First-principles data

GeTiO4 (Cmmm), (100) face, 16.2 Å slab | DFT-PBEsol | VBM depth below vacuum: 7.52 eV
HfO2 (P42/nmc), (100) surface, 8.9 Å film | HSE06@PBE | VBM depth below vacuum: 6.30 eV